DFT results

Pd3Te4 (C2/m), Te-site Se (Se_{Te}) (4-fold site), 1 in 16 by MACE-MPA-0 (machine-learned potential) -> substitutional energy 0.17 eV
MoAl4 (Cm), Ga substituting for Al (site 6 of 7), 1 in 24 by HSE06 -> substitutional energy 0.03 eV
lead diselenide (PbSe2) (I4/mcm), Pb-site Hf (Hf_{Pb}), 1 in 8 by MACE-MPA-0 (machine-learned potential) -> substitutional energy -2.03 eV
gamma2-Mn5Al8 (R3m), Mn-site Pd (Pd_{Mn}) (next to 6 Al and 6 Mn), 1 in 10 by r²SCAN+rVV10 -> substitutional energy -0.92 eV
Zr5Rh2Pt (Fmmm), Rh-site Au (Au_{Rh}), 1 in 8 by r²SCAN+rVV10 (remark: doubtful: it includes the strain energy of another functional's geometry) -> substitutional energy 0.57 eV
Mg3GaAlN4 (Cc), Al-site Co (Co_{Al}), 1 in 4 by SevenNet-0 (machine-learned potential) -> substitutional energy 3.81 eV
V2Te (P4/nmm), Te-site Se (Se_{Te}), 1 in 8 by vdW-DF2 -> substitutional energy -0.94 eV
Zr3AlN2 (P63/mmc), N-site O (O_{N}), 1 in 12 by HSE06 -> substitutional energy -1.45 eV
MgCdSe2 (P3m1), P substituting for Se (site 5 of 6), 1 in 24 by HSE06 (remark: doubtful: it includes the strain energy of another functional's geometry) -> substitutional energy 3.17 eV
purple plague (AuAl2) (Fm-3m), Sb substituting for Al, 1 in 16 by PBEsol -> substitutional energy 1.12 eV
cubic boron arsenide (F-43m), B-site Co (Co_{B}), 1 in 27 by PET-OMat-S (machine-learned potential) -> substitutional energy 1.73 eV
Fe3Co5 (P4mm), Co-site Ru (Ru_{Co}) (site 1 of 5), 1 in 20 by MACE-MPA-0 (machine-learned potential) -> substitutional energy 0.66 eV
ditantalum silicide (Ta2Si) (I4/mcm), Si-site vanadium, 1 in 8 by optB88-vdW (remark: doubtful: it includes the strain energy of another functional's geometry) -> substitutional energy 1.69 eV
ZnGePAs (I212121), Sn substituting for Ge, 1 in 8 by HSE06 (remark: doubtful: it includes the strain energy of another functional's geometry) -> substitutional energy 0.10 eV
Sr2ZnGa3Al4 (P-4m2), Ga-site Cd (Cd_{Ga}) (4-fold site), 1 in 12 by HSE06 -> substitutional energy 0.48 eV
barium tungstate (BaWO4) (C2/c), W-site As (As_{W}), 1 in 4 by r2SCAN -> substitutional energy 6.07 eV